Calculated properties

Crystal & Space group & System & Method & Remark & Result \\
\hline
Ga3AlPAs3 & Pmm2 & -1.5% uniaxial strain along [010] & r2SCAN & - & static dielectric constant 12.0 \\
B$_2$NP & I$\bar{4}$2d & - & GFN1-xTB (tight binding) & without LO-TO splitting & highest zone-center phonon frequency 897 cm-1 \\
CaLa2Cu & P4/mmm & - & HSE06 & doubtful & mean Fermi velocity 3.718 10⁵ m/s \\
Ni$_2$P$_2$Zr & I4/mmm & -1% biaxial strain in the (100) plane & HSE06 & - & theoretical band gap 0.00 eV \\
MoNi$_2$Ru & I4/mmm & - & PBEsol & - & bulk modulus 277 GPa \\
Al$_4$CaNi$_2$Sc & Amm2 & - & MS2 & - & density of states within about 0.2 eV of the Fermi level 0.494 states/eV per atom \\
Al$_2$MnS$_2$Se$_2$ & P1 & - & TPSS & - & net magnetic moment 0.71 μB/atom \\
B2 RhAl & Pm-3m & -1% biaxial strain in the (111) plane & PBEsol & - & lowest optical phonon at the zone centre (negative if imaginary) 280.2 cm⁻¹ \\
ordered SrSe$_{0.5}$Te$_{0.5}$ & R$\bar{3}$m & - & LDA & - & volume 31.7 Å³/atom \\
NbV3Pd8 & C2/m & - & r2SCAN & - & lowest optical phonon at the zone centre (negative if imaginary) 98.85 cm⁻¹ \\
Al$_2$O$_9$Sr$_3$Ti & P$\bar{3}$m1 & +1% biaxial strain in the (0001) plane & r2SCAN & - & density of states within about 0.4 eV of the Fermi level 0.552 states/eV per atom; energy relative to the unstrained cell 2.524 meV/atom; mean in-plane stress, positive in tension 3.469 GPa \\
SrNiSi3 & Fmm2 & - & r2SCAN & - & density of states within about 0.4 eV of the Fermi level 0.293 states/eV per atom \\
sodium hydrogen selenide & P2$_1$/m & - & PET-OMat-S (machine-learned potential) & without LO-TO splitting & highest zone-center phonon frequency 2263 cm-1 \\
CdMg$_2$O$_4$Zn & P$\bar{4}$m2 & - & PBEsol+U & - & mean electronic relative permittivity 4.003; long-wavelength refractive index (mean over directions) 2.001 \\
Al$_3$Nb$_5$ & Cmmm & - & r2SCAN & - & volume 17.1 Å³/atom \\
CHfInSc$_2$ & P4/mmm & +1.5% uniaxial strain along [110], other dimensions held & HSE06 & - & theoretical band gap 0.00 eV \\